First-principles data

| compound | space group | functional | modulus of elasticity in shear [GPa] | Young's modulus E [GPa] |
|---|---|---|---|---|
| Ir5 Ni1 | Pmmn | r2SCAN | 189 | 479 |
| Al1 Co3 Ni1 Si3 | P1 | r2SCAN | 123 | 311 |
| Ca1 Mn6 O12 Si1 | I4₁/acd | r2SCAN+U | 63 | 169 |
| Cs23Ti12O35 | P1 | r2SCAN+U | 12 | 31 |